Calculated properties

At the LAK on r2SCAN geometries level, an O atom (bonded to 3 Ga at 1.83 to 2.11 Å) in non-crystalline InGaZnO4 (quenched structure 1, no defects) (remark: such values missed their lab check; a learned potential made the glass) shows a quadrupole coupling C_Q of ¹⁷O of 5.72 MHz.